[DFT (r2SCAN)] CrRu2Pt3 (Amm2) (remark: doubtful): enthalpy of mixing ΔH_mix from the P-62m end members CrRu5 and CrPt5 = 59.53 meV atom⁻¹